DFT results

- orthorhombic O13P4Y2 (No. 20): r²SCAN frequency of the strongest Raman-active phonon 1182 cm^-1, percentage contribution of the strongest mode to the total integrated Raman intensity 18, absolute Raman efficiency of the dominant peak 33 ×10⁻⁹ per cm per sr, spectrally integrated Raman efficiency (all bands) 180 ×10⁻⁹ per cm per sr, orientationally averaged clamped-ion permittivity 2.62
- hexagonal MoTe2 (No. 187): r2SCAN+rVV10 and r2SCAN frequency of the strongest Raman-active phonon 177 cm^-1, percentage contribution of the strongest mode to the total integrated Raman intensity 93, absolute Raman efficiency of the dominant peak 6000 ×10⁻⁹ per cm per sr, spectrally integrated Raman efficiency (all bands) 6500 ×10⁻⁹ per cm per sr, orientationally averaged clamped-ion permittivity 14.43 [experimental value: MoTe2 (2H, P63/mmc): electronic permittivity = 8.4 (along c, from reflectance at 1.6 um, at liquid-nitrogen temperature)]
- monoclinic Ba2C3FLaO9 (No. 11): r²SCAN frequency of the strongest Raman-active phonon 254 cm^-1, percentage contribution of the strongest mode to the total integrated Raman intensity 12, absolute Raman efficiency of the dominant peak 27 ×10⁻⁹ per cm per sr, spectrally integrated Raman efficiency (all bands) 220 ×10⁻⁹ per cm per sr, orientationally averaged clamped-ion permittivity 2.93
- rhombohedral BiGaMg2O6 (No. 146): r²SCAN frequency of the strongest Raman-active phonon 640 cm^-1, percentage contribution of the strongest mode to the total integrated Raman intensity 58, absolute Raman efficiency of the dominant peak 1600 ×10⁻⁹ per cm per sr, spectrally integrated Raman efficiency (all bands) 2800 ×10⁻⁹ per cm per sr, orientationally averaged clamped-ion permittivity 4.60
- orthorhombic La2O6Te (No. 19): r²SCAN frequency of the strongest Raman-active phonon 703 cm^-1, percentage contribution of the strongest mode to the total integrated Raman intensity 34, absolute Raman efficiency of the dominant peak 220 ×10⁻⁹ per cm per sr, spectrally integrated Raman efficiency (all bands) 650 ×10⁻⁹ per cm per sr, orientationally averaged clamped-ion permittivity 3.85
- monoclinic Ag4P2S7 (No. 15): r²SCAN frequency of the strongest Raman-active phonon 384 cm^-1, percentage contribution of the strongest mode to the total integrated Raman intensity 37, absolute Raman efficiency of the dominant peak 2500 ×10⁻⁹ per cm per sr, spectrally integrated Raman efficiency (all bands) 6700 ×10⁻⁹ per cm per sr, orientationally averaged clamped-ion permittivity 6.17
- tetragonal CaLa2S4 (No. 122): r²SCAN frequency of the strongest Raman-active phonon 170 cm^-1, percentage contribution of the strongest mode to the total integrated Raman intensity 37, absolute Raman efficiency of the dominant peak 540 ×10⁻⁹ per cm per sr, spectrally integrated Raman efficiency (all bands) 1400 ×10⁻⁹ per cm per sr, orientationally averaged clamped-ion permittivity 6.63
- RbTa(PO4)2 (C2/m): r²SCAN frequency of the strongest Raman-active phonon 338 cm^-1, percentage contribution of the strongest mode to the total integrated Raman intensity 26, absolute Raman efficiency of the dominant peak 95 ×10⁻⁹ per cm per sr, spectrally integrated Raman efficiency (all bands) 370 ×10⁻⁹ per cm per sr, orientationally averaged clamped-ion permittivity 2.79